Calculated properties

HSE06 + Boltzmann transport with a constant mean free path run on YNi2B2 [#15], r2SCAN structure, axes b < c < a (remark: not checked against measurements) finished: three-axis-averaged transverse orbital Δρ/ρ(0) at Bℓ = 100 T nm (ℓ the mean free path) = 1.2 %, three-axis-averaged transverse orbital Δρ/ρ(0) at Bℓ = 1000 T nm (ℓ the mean free path) = 40 %, longitudinal Lorentz-force magnetoresistance Δρ/ρ_0 (three-axis mean, B × mean free path = 100 T nm) = 0.59 %, longitudinal Lorentz-force magnetoresistance Δρ/ρ_0 (three-axis mean, B × mean free path = 1000 T nm) = 16 %
PBEsol on r2SCAN+rVV10 geometries run on oxygen-deficient Al-doped rutile TiO2 (2 Ti-site Al and 1 O vacancy in 8 f.u.), lowest arrangement found, (101) film at -1% biaxial strain, space group P1, the ideal rutile cell's axes (remark: this method missed its lab check) finished: electronic dielectric constant along a = 5.65, electronic dielectric constant ε_∞ along b = 5.63, high-frequency relative permittivity parallel to the c axis = 6.52
rev-vdW-DF2 with HSE06 band edges run on CuAu-ordered GaAlAs2, C interstitial (C_i), an ordered alloy, with the pure elements as reservoirs (remark: a lower state may be missing; not checked against measurements) finished: defect formation energy with E_F halfway between the VBM and CBM = 4.40 eV, lowest-formation-energy charge state at midgap = -1 e
r2SCAN+rVV10 with HSE06 band edges run on zinc-blende gallium(III) antimonide, H interstitial (H_i) finished: most positive stable charge = 1 e, lowest stable defect charge state = -1 e